Computed values

calcium cobalt phosphide (CaCo2P2) in I4/mmm, (100) facet, 7.6 Å thick layer
functional: DFT-LDA
work function Φ: 4.36 eV